Within DFT-LDA, orthorhombic InAgOSe in Pmm2, no. 25 (at 2 GPa) (remark: doubtful) is found to have a mean Fermi velocity of 6.491 10⁵ m/s. hexagonal NiSb in P63/mmc, no. 194 (started as wurtzite) was studied in DFT-LDA (remark: doubtful), where its mean Fermi velocity equals 5.767 10⁵ m/s. trigonal PdS2 in P-3m1, no. 164 (at 3 GPa) was studied in PW91 (remark: doubtful), where its mean Fermi velocity equals 4.420 10⁵ m/s. Within r2SCAN meta-GGA, Ag3Sb in Pmm2 (-2% biaxial strain in the (100) plane) (remark: doubtful) is found to have a mean Fermi velocity of 9.549 10⁵ m/s and an energy relative to the unstrained cell of 3.472 meV/atom.